{"formula": "In2RhIr (110) surface", "sg": "Fm-3m, #225", "case": "4.5 Å thin film", "xc": "r2SCAN+SOC", "γ_surf [J m⁻²]": 1.37}